LaBSe3 (#33) was studied in r2SCAN meta-GGA, where its electric field gradient Vzz at La equals 6.85 ×10²¹ V/m², its EFG asymmetry parameter η at the La site equals 0.58, its magnitude of CQ(La) equals 34.1 MHz, its highest La NQR frequency equals 7.06 MHz, its electric field gradient Vzz at B equals 2.36 ×10²¹ V/m² and its EFG asymmetry parameter η at the B site equals 0.09.